Simulation summary

Task: estimate the MS-B86bl result for a (100)-oriented film of Al2Ag4La (around 10 Å in thickness, indices relative to the ordered structure's axes, outermost Ag exchanged for Au) (remark: doubtful).
Answer: density of states within about 0.2 eV of the Fermi level 0.516 states/eV per atom

Q: What does LDA give for the (010) Ag2Ca3Ge4 surface [C2/m, No. 12] (film thickness 4.4 Å)?
A: The density of states within about 0.2 eV of the Fermi level is 0.568 states/eV per atom.

Q: What does LDA give for a 2D form of CoMnTe2 [P-4m2, No. 115] (2-layer) (remark: doubtful)?
A: The density of states within about 0.2 eV of the Fermi level is 1.140 states/eV per atom, the spin polarisation near the Fermi level is 7.11 % and the largest spin moment on one atom is 2.801 μB.

Q: What does PBEsol+SOC give for GaPu3 [Pm-3m, No. 221] (remark: not the ground state)?
A: The density of states within about 0.2 eV of the Fermi level is 3.208 states/eV per atom, the largest spin moment on one atom is 4.596 μB and the largest orbital moment on one atom, in size is 1.993 μB.

Task: estimate the HSE06 result for CuClI [P-1, No. 2] (remark: doubtful: the run may have ended in a false, metastable or unconverged electronic or spin state).
Answer: density of states within about 0.2 eV of the Fermi level 0.382 states/eV per atom

Task: estimate the r2SCAN+rVV10 result for the (11-20) Sn12CuAu6 surface [R-3, No. 148] (film thickness 12.1 Å).
Answer: density of states within about 0.2 eV of the Fermi level 0.435 states/eV per atom

Q: What does HSE06 give for the (010) Hf2S3 surface [C2/m, No. 12] (film thickness 21.2 Å)?
A: The density of states within about 0.2 eV of the Fermi level is 0.261 states/eV per atom.

Task: estimate the HSE06 result for the (001) Ag4Zr surface [Immm, No. 71] (film thickness 14.5 Å).
Answer: density of states within about 0.2 eV of the Fermi level 0.402 states/eV per atom